Computed values

At the PBE level, TaInSr2O6 (space group C2/m) shows a shortest distance from In to another atom of 2.171 Å.